r2SCAN gives hcp-Ru STGB (101̄2)[12̄10] with Rh solute (1 solute atom per 0.69 nm²) (remark: this method missed its lab check) a min E_seg vs. substitutional solute in bulk Ru (E_seg < 0: segregation favored) of -0.09 eV. PBEsol gives Mn at the coincidence interface of Ru(0001) with O-terminated α-quartz SiO2(0001) (one solute atom per 0.82 nm², matched at 13:4 surface cells, rotated by 13.9°, SiO2 strained by -0.9% and -0.9%) (remark: not checked against measurements; an idealized interface, with no sites tried inside the SiO2) a min E_seg vs. substitutional solute in bulk Ru (E_seg < 0: segregation favored) of -0.95 eV.